Simulation summary

Y₃Ca₂Ge₃(101̄2) surface (#193)
functional: DFT (PBEsol)
E_surf: 0.92 J/m^2